Relaxed structures from a DFT study of an N vacancy near the interface of HfO2 on GaN(0001)

They can include metastable forms and reference structures, such as a clean host or a free molecule. Learned potentials proposed many of the starting structures, and made any amorphous part.

A periodic cell (Ga75H4Hf36N74O73, net moment 1 μB), relaxed in HSE06:
262
Lattice="11.4785 0 0 -0.4415 11.47 0 0.3635 -0.1144 23.3649" pbc="T T T"
N 6.727 0.44 0.083
N 8.954 2.625 0.094
N 5.78 3.413 0.087
N 2.571 4.005 0.125
N 4.891 6.414 0.141
N 10.257 7.889 0.097
N 1.002 10.277 0.111
N 0.583 1.628 0.182
N 10.979 4.746 0.162
N 1.844 7.046 0.158
N 7.009 8.652 0.214
N 4.174 9.364 0.216
N 8.012 5.661 0.286
N 9.333 10.946 0.324
N 3.675 1.01 0.356
Ga 4.375 4.599 0.733
Ga 0.56 8.45 0.7
Ga 8.829 9.093 0.729
Ga 8.49 0.867 0.789
Ga 10.736 2.938 0.827
Ga 7.551 3.812 0.788
Ga 1.262 5.285 0.815
Ga 9.838 6.131 0.838
Ga 5.849 10.094 0.848
Ga 2.812 10.624 0.753
Ga 5.401 1.655 0.863
Ga 2.255 2.228 0.905
Ga 3.556 7.633 0.909
Ga 6.635 6.882 0.962
Ga -0.334 11.421 0.968
N 4.448 4.602 2.732
N 0.521 8.424 2.704
N 8.896 9.151 2.734
N 2.754 10.696 2.741
N 8.475 0.782 2.754
N 5.392 1.566 2.797
N 2.276 2.285 2.836
N 10.68 3.029 2.795
N 7.582 3.84 2.762
N 1.359 5.348 2.779
N 9.784 6.133 2.797
N 3.576 7.644 2.835
N 5.838 9.992 2.803
N 6.667 6.879 2.865
N -0.376 11.449 2.863
Ga 6.718 0.293 3.428
Ga 3.622 1.007 3.4
Ga 8.906 2.555 3.413
Ga 5.802 3.36 3.397
Ga 2.699 4.088 3.41
Ga 11.086 4.825 3.421
Ga 8.026 5.612 3.44
Ga 4.888 6.36 3.445
Ga 1.792 7.139 3.415
Ga 10.247 7.923 3.401
Ga 7.145 8.685 3.425
Ga 4.067 9.44 3.407
Ga 0.996 10.183 3.38
Ga 9.317 10.931 3.409
Ga 0.509 1.774 3.458
N 3.619 1.025 5.349
N 0.984 10.245 5.313
N 6.709 0.251 5.371
N 0.501 1.792 5.396
N 8.901 2.539 5.377
N 5.81 3.333 5.353
N 2.704 4.095 5.368
N 11.09 4.835 5.383
N 8.02 5.615 5.392
N 4.904 6.38 5.394
N 1.795 7.155 5.392
N 10.266 7.915 5.393
N 7.156 8.661 5.385
N 4.059 9.418 5.365
N 9.333 10.935 5.365
Ga 11.541 -0.003 5.974
Ga 8.47 0.745 6.013
Ga 5.385 1.532 5.968
Ga 2.281 2.292 5.974
Ga 10.659 3.059 6.034
Ga 7.58 3.821 5.998
Ga 4.475 4.591 5.996
Ga 1.369 5.359 6.014
Ga 9.792 6.128 6.021
Ga 6.678 6.886 6.018
Ga 3.565 7.65 6.022
Ga 8.922 9.156 6.044
Ga 5.822 9.929 6.003
Ga 2.747 10.709 5.973
Ga 0.539 8.506 6.052
N 11.537 -0.023 7.928
N 5.388 1.492 7.908
N 2.28 2.271 7.92
N 7.578 3.788 7.95
N 4.48 4.575 7.939
N 2.739 10.682 7.92
N 8.471 0.701 7.967
N 10.664 3.03 8.007
N 1.359 5.321 7.977
N 9.754 6.072 7.981
N 6.649 6.874 7.98
N 3.486 7.627 7.988
N 8.964 9.107 8.008
N 5.817 9.892 7.954
Ga 0.942 10.119 8.432
Ga 3.618 1.002 8.526
Ga 5.799 3.273 8.533
Ga 2.72 4.05 8.546
Ga 6.69 0.205 8.582
Ga 0.537 1.739 8.584
Ga 8.886 2.488 8.579
Ga 11.08 4.826 8.646
Ga 7.975 5.584 8.589
Ga 4.861 6.364 8.601
Ga 7.151 8.647 8.643
Ga 4.039 9.398 8.59
Ga 9.367 10.906 8.638
Ga 1.671 7.127 8.652
Ga 10.26 7.795 8.72
N 3.632 0.989 10.447
N 0.922 10.144 10.41
N 6.694 0.187 10.527
N 5.801 3.241 10.458
N 2.753 4.022 10.483
N 7.962 5.568 10.537
N 4.024 9.401 10.544
N 0.562 1.742 10.554
N 8.881 2.465 10.55
N 4.866 6.345 10.563
N 1.789 7.093 10.643
N 7.108 8.665 10.593
N 9.372 10.917 10.601
N 11.091 4.833 10.659
N 10.157 7.856 10.673
Ga 2.685 10.694 11.046
Ga 5.384 1.474 11.148
Ga 2.364 2.247 11.116
Ga 10.665 2.999 11.064
Ga 7.535 3.763 11.052
Ga 4.515 4.517 11.12
Ga 6.655 6.88 11.143
Ga 0.453 8.426 11.125
Ga 11.584 -0.052 11.214
Ga 8.436 0.652 11.164
Ga 1.455 5.251 11.151
Ga 3.559 7.645 11.195
Ga 9.681 6.084 11.323
Ga 5.76 9.928 11.267
Ga 8.857 9.153 11.364
O 2.494 10.998 12.837
O 5.354 1.26 12.948
O 10.589 2.768 12.913
O 7.506 3.654 12.921
O 4.797 4.218 12.945
H 8.814 9.275 12.918
O 2.499 2.358 13.008
O 2.059 5.241 12.957
O 6.396 6.878 12.984
O 0.629 8.623 12.992
O 0.34 0.063 13.088
O 8.297 0.596 13.088
O 9.217 6.194 13.088
O 3.391 7.852 13.082
O 5.642 9.906 13.128
Hf 8.811 2.449 13.898
Hf 1.537 7.034 13.882
Hf 0.693 1.91 13.966
Hf 3.908 0.806 14.145
Hf 6.443 5.086 14.083
Hf 5.137 8.023 14.185
Hf 3.352 4.334 14.347
Hf 1.223 10.186 14.324
O 4.708 6.02 14.621
Hf 6.879 11.063 14.62
O 11.435 5.978 14.677
Hf 9.427 6.171 15.019
O 6.811 8.99 14.983
O 1.865 0.787 15.139
O 8.975 4.079 15.05
O 1.482 3.395 15.182
O 3.08 10.444 15.153
O 10.459 1.816 15.351
O 3.971 2.505 15.446
O 2.413 5.905 15.415
O 5.565 0.371 15.536
O 7.743 1.692 15.508
O 1.446 8.271 15.467
O 7.43 6.279 15.57
O 6.013 4.072 15.769
O 11.321 10.149 15.789
O 8.541 10.717 15.87
O 4.281 8.367 16.11
O 9.686 7.927 16.231
Hf 0.696 4.932 16.312
Hf 10.723 0.171 16.669
Hf 6.012 2.208 16.688
Hf 7.837 8.849 16.663
Hf 4.188 10.373 16.847
Hf 9.367 3.125 16.895
O 9.979 5.252 16.854
Hf 2.527 2.201 17.029
Hf 2.979 7.104 17.003
O 6.23 10.156 17.134
Hf 0.004 8.573 17.164
O 2.44 4.329 17.332
O 4.646 5.843 17.318
Hf 6.668 5.449 17.415
O 0.737 6.578 17.487
O 0.851 1.201 17.552
O 7.535 3.443 17.571
O 11.375 3.591 17.594
O 3.549 0.502 17.708
O 6.901 7.492 17.898
O 2.063 8.878 17.861
O 9.805 1.429 18.027
O 4.414 2.802 18.107
O 10.635 10.191 18.178
O 6.122 0.909 18.346
O 8.2 9.56 18.667
Hf 3.817 4.706 18.806
Hf 10.375 5.625 18.849
O 8.41 5.8 18.817
O 4.422 9.837 18.845
O 3.061 6.695 19.075
O 10.486 7.644 19.111
Hf 11.528 2.266 19.191
O 5.859 4.826 19.245
Hf 6.383 10.553 19.157
O 2.098 2.794 19.34
Hf 4.35 1.12 19.614
O 10.076 3.73 19.635
Hf 7.891 7.58 19.722
Hf 2.86 8.899 19.714
Hf 9.66 10.466 19.938
O 11.419 0.555 20.297
O 8.373 0.153 20.422
O 6.439 8.909 20.441
O 2.358 10.691 20.362
O 5.732 0.043 20.735
O 5.558 2.483 20.702
O 1.348 5.129 20.834
O 1.374 7.889 20.868
O 3.903 4.689 20.958
O 9.052 8.725 20.976
O 10.053 5.905 21.062
O 4.013 7.914 21.128
Hf 6.156 4.389 21.154
O 6.876 6.451 21.187
O 11.168 9.858 21.237
O 2.951 1.479 21.3
O 11.65 2.843 21.292
O 7.937 3.4 21.273
Hf 10.856 7.822 21.29
Hf 7.112 1.323 21.485
Hf 2.115 3.339 21.452
Hf 2.656 6.43 21.461
Hf 1.456 -0.068 21.597
Hf 9.992 3.934 21.671
Hf 5.781 8.028 22.079
H 3.978 1.007 22.706
H 8.271 5.782 22.661
H 9.79 10.827 22.679

A periodic cell (Ga75H4Hf36N74O73, charge -1), relaxed in HSE06:
262
Lattice="11.4785 0 0 -0.4415 11.47 0 0.3635 -0.1144 23.3649" pbc="T T T"
N 6.731 0.469 0.073
N 8.944 2.665 0.104
N 5.769 3.468 0.095
N 10.269 7.916 0.083
N 1.011 10.32 0.089
N 0.611 1.71 0.154
N 2.576 4.058 0.17
N 10.97 4.782 0.189
N 4.887 6.459 0.164
N 1.857 7.09 0.189
N 7.022 8.679 0.209
N 4.181 9.395 0.202
N 3.675 1.06 0.319
N 8.012 5.694 0.289
N 9.34 10.989 0.297
Ga 0.563 8.489 0.701
Ga 8.848 9.126 0.72
Ga 2.824 10.668 0.732
Ga 8.493 0.903 0.791
Ga 5.404 1.698 0.846
Ga 10.727 2.985 0.837
Ga 7.544 3.851 0.802
Ga 4.373 4.647 0.763
Ga 1.254 5.333 0.845
Ga 5.858 10.118 0.846
Ga 0.118 0.017 0.924
Ga 2.273 2.278 0.927
Ga 9.837 6.169 0.85
Ga 3.558 7.678 0.938
Ga 6.641 6.916 0.978
N 8.477 0.812 2.749
N 0.525 8.467 2.694
N 8.906 9.182 2.723
N 2.774 10.736 2.71
N 0.064 0.029 2.817
N 5.399 1.599 2.781
N 2.285 2.319 2.846
N 10.68 3.063 2.8
N 7.584 3.873 2.77
N 4.451 4.64 2.753
N 1.356 5.391 2.803
N 9.784 6.172 2.806
N 5.846 10.019 2.798
N 6.669 6.912 2.877
N 3.576 7.681 2.854
Ga 1.004 10.236 3.345
Ga 6.722 0.321 3.425
Ga 3.632 1.038 3.4
Ga 8.909 2.584 3.419
Ga 5.804 3.39 3.406
Ga 2.698 4.128 3.427
Ga 11.084 4.861 3.437
Ga 1.784 7.188 3.448
Ga 10.261 7.961 3.424
Ga 7.16 8.718 3.435
Ga 4.071 9.474 3.415
Ga 9.33 10.961 3.4
Ga 0.511 1.808 3.459
Ga 8.03 5.646 3.456
Ga 4.888 6.4 3.471
N 1.004 10.325 5.244
N 3.635 1.059 5.342
N 6.714 0.267 5.366
N 0.504 1.829 5.39
N 8.903 2.555 5.38
N 5.815 3.357 5.357
N 2.704 4.125 5.377
N 11.088 4.86 5.392
N 8.022 5.639 5.401
N 4.899 6.409 5.414
N 1.777 7.198 5.41
N 10.29 7.944 5.399
N 7.171 8.682 5.393
N 4.065 9.437 5.367
N 9.343 10.952 5.354
Ga 11.552 0.027 5.963
Ga 8.479 0.754 6.012
Ga 5.396 1.551 5.972
Ga 2.286 2.316 5.974
Ga 10.662 3.084 6.041
Ga 7.586 3.841 6.005
Ga 4.476 4.614 6.006
Ga 1.366 5.396 6.033
Ga 9.799 6.162 6.038
Ga 6.678 6.908 6.033
Ga 5.828 9.941 6.01
Ga 2.753 10.739 5.961
Ga 3.54 7.672 6.053
Ga 0.56 8.618 6.129
Ga 8.948 9.167 6.065
N 11.533 0.009 7.914
N 5.401 1.494 7.908
N 2.288 2.268 7.917
N 4.481 4.577 7.946
N 2.765 10.7 7.903
N 8.475 0.686 7.964
N 10.659 3.026 8.012
N 7.575 3.779 7.953
N 1.358 5.283 7.987
N 9.731 6.045 7.988
N 6.636 6.874 7.992
N 3.43 7.621 8.018
N 9.008 9.077 8.028
N 5.825 9.877 7.958
Ga 0.931 10.071 8.296
Ga 3.626 0.997 8.512
Ga 5.798 3.274 8.532
Ga 2.721 4.044 8.547
Ga 6.695 0.192 8.575
Ga 0.541 1.739 8.575
Ga 8.885 2.475 8.575
Ga 11.072 4.818 8.647
Ga 7.967 5.579 8.591
Ga 4.832 6.375 8.606
Ga 7.182 8.639 8.648
Ga 4.029 9.387 8.583
Ga 9.387 10.887 8.63
Ga 1.53 7.107 8.711
Ga 10.374 7.731 8.759
N 3.637 0.963 10.434
N 0.916 10.104 10.35
N 6.7 0.167 10.522
N 5.797 3.226 10.457
N 2.759 3.998 10.489
N 7.953 5.546 10.542
N 4.025 9.381 10.545
N 0.566 1.723 10.554
N 8.88 2.445 10.551
N 4.865 6.33 10.572
N 7.104 8.65 10.601
N 9.374 10.898 10.6
N 11.087 4.813 10.676
N 1.794 7.053 10.733
N 10.13 7.832 10.734
Ga 7.532 3.742 11.048
Ga 2.664 10.664 11.003
Ga 5.387 1.453 11.123
Ga 2.373 2.22 11.097
Ga 10.665 2.978 11.056
Ga 4.517 4.503 11.125
Ga 6.653 6.864 11.139
Ga 0.443 8.4 11.114
Ga 8.441 0.631 11.158
Ga 1.457 5.214 11.172
Ga 3.559 7.627 11.2
Ga 11.158 11.381 11.175
Ga 9.665 6.061 11.339
Ga 5.756 9.911 11.265
Ga 8.85 9.137 11.379
O 2.501 10.949 12.812
O 5.379 1.236 12.924
O 10.594 2.746 12.913
O 7.504 3.611 12.918
H 8.767 9.307 12.934
O 2.521 2.284 12.988
O 4.821 4.208 12.954
O 2.091 5.186 12.978
O 6.394 6.849 12.988
O 0.632 8.607 12.995
O 0.359 0.021 13.069
O 8.302 0.574 13.095
O 9.149 6.129 13.103
O 3.405 7.831 13.103
O 5.655 9.887 13.136
Hf 0.707 1.865 13.923
Hf 8.821 2.423 13.892
Hf 1.549 7 13.85
Hf 3.933 0.754 14.093
Hf 6.481 5.063 14.084
Hf 5.143 7.988 14.19
Hf 1.234 10.142 14.307
Hf 3.392 4.319 14.367
O 11.427 5.945 14.643
O 4.734 5.996 14.643
Hf 6.905 11.012 14.617
O 8.937 4.058 15.046
Hf 9.423 6.153 15.022
O 6.826 8.95 14.984
O 1.885 0.772 15.146
O 1.488 3.356 15.127
O 3.097 10.404 15.13
O 10.47 1.784 15.336
O 4.014 2.445 15.406
O 2.412 5.881 15.403
O 1.443 8.237 15.45
O 5.592 0.328 15.519
O 7.762 1.679 15.537
O 7.427 6.269 15.605
O 5.999 4.044 15.77
O -0.131 10.14 15.788
O 8.561 10.675 15.881
O 4.286 8.321 16.123
O 9.697 7.904 16.233
Hf 0.692 4.876 16.268
Hf 10.73 0.155 16.666
Hf 6.019 2.168 16.678
Hf 7.833 8.785 16.673
O 9.967 5.232 16.826
Hf 4.206 10.327 16.824
Hf 2.546 2.109 16.911
Hf 9.335 3.092 16.888
Hf 2.975 7.049 17.006
Hf 0.027 8.544 17.15
O 6.251 10.123 17.125
O 2.447 4.208 17.241
O 4.589 5.771 17.333
Hf 6.611 5.422 17.433
O 0.753 6.519 17.445
O 0.877 1.215 17.586
O 7.509 3.422 17.582
O 11.332 3.571 17.565
O 3.548 0.42 17.683
O 6.853 7.471 17.931
O 2.071 8.829 17.86
O 9.802 1.41 18.015
O 4.331 2.699 18.137
O 10.66 10.173 18.163
O 6.138 0.878 18.34
O 8.223 9.514 18.659
Hf 3.719 4.6 18.834
Hf 10.357 5.619 18.8
O 8.394 5.798 18.778
O 4.441 9.817 18.837
O 3.008 6.615 19.089
O 10.583 7.623 19.084
Hf 6.413 10.512 19.143
Hf 11.532 2.312 19.201
O 5.791 4.751 19.247
O 1.955 3.136 19.46
Hf 4.365 1.004 19.61
O 10.058 3.755 19.621
Hf 2.878 8.852 19.708
Hf 7.88 7.54 19.756
Hf 9.693 10.446 19.915
O 11.457 0.553 20.264
O 8.401 0.126 20.4
O 2.437 10.68 20.353
O 6.465 8.897 20.455
O 5.77 -0.016 20.731
O 5.541 2.416 20.731
O 1.424 7.911 20.896
O 9.092 8.697 20.945
O 3.858 4.667 20.989
O 9.973 5.935 21.027
O 1.248 5.204 21.108
O 4.047 7.898 21.102
O 2.883 1.512 21.177
Hf 6.104 4.338 21.158
O 6.843 6.417 21.189
O 11.203 9.839 21.194
O 11.538 2.828 21.316
O 7.913 3.374 21.258
Hf 10.897 7.79 21.272
Hf 1.488 -0.085 21.549
Hf 7.134 1.291 21.462
Hf 2.688 6.418 21.522
Hf 1.995 3.354 21.552
Hf 9.939 3.965 21.669
Hf 5.78 8.033 22.098
H 9.768 10.876 22.649
H 3.98 1.072 22.672
H 8.256 5.816 22.666

A periodic cell (Ga75H4Hf36N74O73, charge -2, net moment 1 μB), relaxed in HSE06:
262
Lattice="11.4785 0 0 -0.4415 11.47 0 0.3635 -0.1144 23.3649" pbc="T T T"
N 6.729 0.462 0.071
N 8.943 2.654 0.097
N 5.768 3.453 0.089
N 4.885 6.446 0.148
N 10.264 7.909 0.075
N 1.007 10.31 0.084
N 0.607 1.693 0.15
N 2.573 4.045 0.161
N 10.971 4.769 0.174
N 1.854 7.08 0.176
N 7.016 8.671 0.196
N 4.177 9.387 0.194
N 3.671 1.049 0.319
N 8.008 5.681 0.274
N 9.337 10.982 0.29
Ga 0.56 8.479 0.7
Ga 8.84 9.121 0.712
Ga 2.818 10.657 0.735
Ga 8.49 0.893 0.794
Ga 10.726 2.972 0.836
Ga 7.541 3.838 0.799
Ga 4.37 4.633 0.759
Ga 1.254 5.323 0.841
Ga 9.834 6.156 0.838
Ga 5.852 10.11 0.843
Ga 0.114 0.002 0.929
Ga 5.399 1.685 0.85
Ga 2.266 2.267 0.927
Ga 3.555 7.667 0.93
Ga 6.64 6.906 0.967
N 8.474 0.804 2.749
N 4.446 4.627 2.745
N 0.517 8.454 2.683
N 8.893 9.179 2.703
N 2.765 10.725 2.707
N 0.061 0.016 2.817
N 5.392 1.588 2.781
N 2.278 2.31 2.845
N 10.68 3.05 2.798
N 7.578 3.859 2.763
N 1.353 5.381 2.793
N 9.779 6.149 2.783
N 3.573 7.671 2.842
N 5.84 10.012 2.79
N 6.665 6.901 2.862
Ga 6.718 0.311 3.428
Ga 3.624 1.027 3.407
Ga 8.907 2.575 3.423
Ga 5.799 3.379 3.408
Ga 2.692 4.12 3.433
Ga 11.083 4.851 3.439
Ga 8.026 5.635 3.45
Ga 10.241 7.946 3.4
Ga 7.153 8.709 3.43
Ga 4.065 9.466 3.414
Ga 0.996 10.218 3.358
Ga 9.327 10.95 3.405
Ga 0.507 1.791 3.471
Ga 4.885 6.388 3.463
Ga 1.778 7.18 3.452
N 3.627 1.049 5.344
N 10.239 7.92 5.344
N 0.997 10.296 5.25
N 6.713 0.262 5.366
N 0.501 1.808 5.401
N 8.905 2.549 5.381
N 5.81 3.345 5.354
N 2.698 4.12 5.381
N 11.091 4.851 5.39
N 8.013 5.622 5.389
N 4.9 6.394 5.398
N 1.776 7.193 5.403
N 7.153 8.674 5.38
N 4.06 9.433 5.357
N 9.342 10.944 5.354
Ga 11.561 -0.006 5.99
Ga 8.482 0.746 6.016
Ga 5.39 1.541 5.976
Ga 2.282 2.31 5.986
Ga 7.582 3.831 6.008
Ga 4.473 4.607 6.008
Ga 9.791 6.153 6.032
Ga 6.676 6.898 6.029
Ga 3.544 7.665 6.05
Ga 5.818 9.934 6.013
Ga 2.739 10.722 5.971
Ga 10.667 3.076 6.051
Ga 1.366 5.407 6.051
Ga 8.934 9.155 6.058
Ga 0.5 8.58 6.16
N 5.405 1.495 7.91
N 2.288 2.281 7.929
N 4.485 4.569 7.948
N 2.788 10.713 7.905
N 11.126 11.429 7.937
N 8.486 0.692 7.967
N 10.678 3.025 8.02
N 7.574 3.77 7.954
N 1.37 5.35 8.006
N 9.722 6.023 7.976
N 6.656 6.864 7.986
N 3.52 7.612 7.996
N 8.955 9.092 8.014
N 5.822 9.887 7.957
Ga 0.993 9.962 8.35
Ga 3.628 1.001 8.516
Ga 5.798 3.269 8.534
Ga 6.701 0.193 8.572
Ga 0.547 1.711 8.581
Ga 8.897 2.48 8.573
Ga 2.711 4.073 8.55
Ga 11.092 4.842 8.646
Ga 7.974 5.572 8.588
Ga 4.86 6.368 8.601
Ga 7.165 8.641 8.642
Ga 4.03 9.384 8.581
Ga 9.399 10.876 8.627
Ga 1.556 7.251 8.729
Ga 10.371 7.755 8.688
N 3.638 0.965 10.442
N 0.904 10.131 10.411
N 6.697 0.171 10.523
N 5.795 3.227 10.463
N 2.757 4.002 10.496
N 7.949 5.547 10.542
N 0.564 1.729 10.567
N 8.882 2.45 10.553
N 4.865 6.33 10.578
N 7.093 8.652 10.6
N 4.021 9.384 10.554
N 9.37 10.903 10.603
N 11.085 4.817 10.678
N 10.114 7.841 10.716
N 1.784 7.048 10.86
Ga 7.532 3.745 11.043
Ga 2.658 10.665 11.014
Ga 8.44 0.634 11.148
Ga 5.386 1.454 11.129
Ga 2.373 2.223 11.096
Ga 10.666 2.987 11.052
Ga 4.515 4.506 11.129
Ga 6.652 6.866 11.135
Ga 0.427 8.405 11.109
Ga 1.452 5.211 11.186
Ga 3.558 7.631 11.212
Ga 11.147 11.39 11.197
Ga 9.666 6.076 11.323
Ga 5.753 9.913 11.262
Ga 8.844 9.139 11.371
O 2.506 10.954 12.829
O 5.386 1.235 12.935
O 10.601 2.758 12.918
O 7.505 3.614 12.915
H 8.744 9.32 12.927
O 2.529 2.278 12.995
O 4.829 4.216 12.962
O 2.098 5.154 13.005
O 6.4 6.855 12.991
O 0.607 8.623 13.015
O 0.348 0.034 13.1
O 8.309 0.585 13.091
O 9.146 6.13 13.096
O 3.42 7.852 13.131
O 5.665 9.898 13.141
Hf 1.56 7.007 13.81
Hf 0.717 1.877 13.923
Hf 8.826 2.432 13.883
Hf 3.932 0.759 14.1
Hf 6.491 5.069 14.079
Hf 5.157 7.992 14.198
Hf 1.231 10.143 14.307
Hf 3.404 4.332 14.381
O 11.432 5.952 14.637
Hf 6.904 11.023 14.6
O 4.744 6.005 14.653
O 8.934 4.069 15.039
Hf 9.429 6.163 15.009
O 6.834 8.963 14.989
O 1.497 3.356 15.149
O 3.095 10.416 15.148
O 1.887 0.786 15.159
O 10.468 1.803 15.345
O 4.024 2.448 15.419
O 2.412 5.897 15.398
O 1.444 8.236 15.444
O 5.599 0.33 15.524
O 7.761 1.69 15.527
O 7.432 6.277 15.602
O 6.004 4.053 15.77
O -0.13 10.149 15.792
O 8.562 10.691 15.883
O 4.295 8.334 16.133
O 9.7 7.915 16.226
Hf 0.695 4.893 16.26
Hf 10.734 0.167 16.662
Hf 6.022 2.176 16.671
Hf 7.842 8.805 16.674
O 9.966 5.24 16.819
Hf 4.209 10.341 16.83
Hf 2.544 2.125 16.916
Hf 9.341 3.103 16.878
Hf 2.976 7.063 16.995
Hf 0.027 8.551 17.139
O 6.253 10.123 17.14
O 2.456 4.231 17.242
O 4.6 5.788 17.333
Hf 6.622 5.43 17.426
O 0.745 6.527 17.452
O 0.875 1.225 17.586
O 7.515 3.427 17.578
O 11.337 3.594 17.573
O 3.545 0.433 17.692
O 6.871 7.477 17.928
O 2.069 8.838 17.858
O 9.806 1.422 18.014
O 4.34 2.713 18.136
O 10.661 10.179 18.162
O 6.137 0.883 18.338
O 8.227 9.526 18.663
Hf 3.73 4.616 18.826
Hf 10.364 5.618 18.795
O 8.398 5.794 18.777
O 4.438 9.832 18.845
O 3.009 6.626 19.082
O 10.555 7.626 19.084
Hf 11.531 2.317 19.198
O 5.799 4.761 19.245
Hf 6.414 10.518 19.15
O 1.965 3.12 19.446
Hf 4.369 1.017 19.606
O 10.061 3.758 19.627
Hf 7.896 7.544 19.748
Hf 2.874 8.861 19.705
Hf 9.695 10.455 19.915
O 11.457 0.559 20.265
O 8.402 0.137 20.405
O 6.467 8.895 20.448
O 2.43 10.681 20.36
O 5.771 -0.004 20.734
O 5.546 2.427 20.724
O 1.417 7.911 20.886
O 3.86 4.673 20.982
O 9.977 5.938 21.028
O 9.09 8.71 20.952
O 1.251 5.201 21.082
O 4.043 7.901 21.096
O 2.89 1.514 21.181
Hf 6.108 4.348 21.156
O 6.853 6.42 21.18
O 11.205 9.844 21.191
O 11.548 2.83 21.313
O 7.916 3.385 21.258
Hf 10.892 7.796 21.271
Hf 7.135 1.302 21.47
Hf 2.005 3.356 21.539
Hf 2.684 6.422 21.511
Hf 1.485 -0.079 21.557
Hf 9.947 3.966 21.672
Hf 5.781 8.029 22.09
H 9.767 10.878 22.643
H 3.977 1.062 22.672
H 8.248 5.802 22.652
